Simulation summary

crystal & space group & functional & result \\
\hline
orthorhombic YW$_{4}$O$_{12}$ (yttrium tungsten oxide) & Fmmm & r2SCAN+U & shortest W–O distance 1.90 Å; shortest Y–O distance 2.39 Å \\
monoclinic Pd$_{8}$Cu$_{2}$In intermetallic & C2/m & DFT (r2SCAN) & shortest Pd–Cu distance 2.63 Å; smallest palladium–palladium separation d$_{min}$ 2.68 Å; shortest Pd–In distance 2.75 Å \\
orthorhombic LiYNpS$_{4}$ (lithium yttrium neptunium sulfide) & Imma & r2SCAN+rVV10 & shortest Li–S distance 2.52 Å; shortest Np–S distance 2.68 Å; shortest Y–S distance 2.73 Å \\
orthorhombic Y$_{2}$PtAg intermetallic & Amm2 & DFT (r2SCAN) & shortest Pt–Ag distance 2.91 Å; shortest Y–Pt distance 2.95 Å; shortest Y–Ag distance 2.98 Å \\
orthorhombic La$_{2}$Pd$_{9}$Sb$_{3}$ (lanthanum palladium antimonide) & Cmcm & DFT (r2SCAN) & shortest Pd–Sb distance 2.62 Å; shortest La–Pd distance 3.09 Å \\
hexagonal SmIrIn intermetallic & P$\bar{6}$2m & DFT (r2SCAN) & shortest Ir–In distance 2.77 Å; shortest Sm–Ir distance 3.04 Å \\
tetragonal YPd$_{2}$Si$_{2}$ (yttrium palladium silicide) & I4/mmm & DFT (r2SCAN) & smallest silicon–silicon separation d$_{min}$ 2.33 Å; shortest Pd–Si distance 2.45 Å; shortest Y–Si distance 3.15 Å \\
tetragonal Y$_{5}$Co$_{2}$Rh intermetallic & I4/mcm & DFT (r2SCAN) & smallest cobalt–cobalt separation d$_{min}$ 2.18 Å; shortest Y–Co distance 2.88 Å; shortest Y–Rh distance 3.04 Å \\
triclinic C$_{11}$H$_{16}$Cl$_{2}$CuN$_{4}$ & P$\bar{1}$ & r2SCAN+rVV10 & shortest N–H distance 1.02 Å; shortest H–C distance 1.09 Å; shortest N–C distance 1.34 Å; smallest carbon–carbon separation d$_{min}$ 1.39 Å; shortest N–Cu distance 1.97 Å; shortest H–Cl distance 2.14 Å \\
hexagonal ScFe$_{3}$Ge$_{2}$ (scandium iron germanide) & P6/mmm & DFT (r2SCAN) & shortest Fe–Ge distance 2.45 Å; shortest Sc–Ge distance 2.93 Å \\
MgSO4 & I-4 & DFT (r2SCAN) & shortest S–O distance 1.47 Å; shortest Mg–O distance 1.93 Å \\
orthorhombic Ca$_{5}$MgIn$_{6}$ intermetallic & Immm & DFT (r2SCAN) & shortest Mg–In distance 3.05 Å; shortest Ca–In distance 3.21 Å \\
monoclinic Zr$_{3}$BiTe (zirconium bismuth telluride) & P2$_{1}$/m & r2SCAN+rVV10 & shortest Zr–Te distance 2.96 Å; shortest Zr–Bi distance 2.99 Å \\
tetragonal magnesium thiogallate & P$\bar{4}$2m & DFT (r2SCAN) & shortest Ga–S distance 2.29 Å; shortest Mg–S distance 2.44 Å \\
hexagonal HfZnAl intermetallic & P6$_{3}$/mmc & DFT (r2SCAN) & shortest Zn–Al distance 2.49 Å; shortest Hf–Zn distance 2.95 Å \\
Na2GaPaS5 & Cmc21 & r2SCAN+rVV10 & shortest Ga–S distance 2.15 Å; shortest Pa–S distance 2.47 Å; shortest Na–S distance 2.82 Å \\
monoclinic TlGeBr$_{2}$Cl & Cm & r2SCAN+rVV10 & shortest Ge–Cl distance 2.34 Å; shortest Ge–Br distance 2.57 Å; shortest Tl–Cl distance 3.22 Å \\
monoclinic Tm$_{3}$U$_{2}$O$_{10}$ (thulium uranium oxide) & C2/m & r2SCAN+U & shortest U–O distance 2.15 Å; shortest Tm–O distance 2.29 Å \\
tetragonal Ag$_{4}$Au$_{4}$Sb (silver gold antimonide) & I4/mmm & DFT (r2SCAN) & smallest gold–gold separation d$_{min}$ 2.87 Å; shortest Ag–Au distance 2.88 Å; shortest Au–Sb distance 2.93 Å \\
triclinic C$_{19}$H$_{14}$ClCuN$_{3}$O & P$\bar{1}$ & r2SCAN+rVV10 & shortest H–C distance 1.08 Å; shortest C–O distance 1.27 Å; smallest nitrogen–nitrogen separation d$_{min}$ 1.29 Å; shortest N–C distance 1.34 Å; smallest carbon–carbon separation d$_{min}$ 1.38 Å; shortest N–Cu distance 1.95 Å \\
monoclinic La$_{4}$BBrCl$_{4}$ & C2/m & r2SCAN+rVV10 & shortest La–B distance 2.68 Å; shortest La–Cl distance 2.89 Å; shortest La–Br distance 3.16 Å \\
orthorhombic TiPt$_{6}$Cu$_{5}$ intermetallic & Cmmm & DFT (r2SCAN) & shortest Pt–Cu distance 2.63 Å; shortest Ti–Pt distance 2.63 Å \\
orthorhombic Ag$_{2}$PuCl$_{6}$ (silver plutonium chloride) & Pnnm & r2SCAN+U & shortest Pu–Cl distance 2.63 Å; shortest Ag–Cl distance 2.70 Å \\
rhombohedral CsAcSe$_{2}$ (cesium actinium selenide) & R$\bar{3}$m & r2SCAN+rVV10 & shortest Ac–Se distance 3.13 Å; shortest Cs–Se distance 3.66 Å \\
rhombohedral YTi$_{2}$Rh$_{4}$Al intermetallic & R$\bar{3}$m & DFT (r2SCAN) & shortest Rh–Al distance 2.49 Å; shortest Ti–Rh distance 2.61 Å; shortest Y–Rh distance 2.89 Å \\
NiGaS2 & I212121 & DFT (r2SCAN) & shortest Ni–S distance 2.21 Å; shortest Ga–S distance 2.29 Å \\
monoclinic C$_{7}$H$_{6}$CuIN$_{4}$ & C2 & r2SCAN+rVV10 & shortest C–H distance 1.08 Å; shortest C–N distance 1.31 Å; shortest Cu–N distance 1.98 Å; shortest Cu–I distance 2.57 Å \\
orthorhombic CaLaAuTe$_{3}$ (calcium lanthanum gold telluride) & Cmcm & r2SCAN+rVV10 & shortest Au–Te distance 2.76 Å; shortest La–Te distance 3.21 Å; shortest Ca–Te distance 3.24 Å \\
triclinic C$_{16}$H$_{12}$N$_{2}$O$_{2}$ & P$\bar{1}$ & r2SCAN+rVV10 & shortest C–H distance 1.08 Å; shortest C–O distance 1.24 Å; smallest carbon–carbon separation d$_{min}$ 1.36 Å; shortest C–N distance 1.37 Å \\
orthorhombic La$_{2}$Rh$_{2}$Zn intermetallic & Immm & DFT (r2SCAN) & shortest Rh–Zn distance 2.63 Å; shortest La–Rh distance 2.95 Å \\
NaInP2S7 & C2 & DFT (r2SCAN) & shortest P–S distance 2.01 Å; shortest In–S distance 2.57 Å; shortest Na–S distance 2.94 Å \\
triclinic C$_{18}$H$_{34}$CoN$_{4}$O$_{14}$ & P$\bar{1}$ & r2SCAN+rVV10 & shortest Co–O distance 2.04 Å \\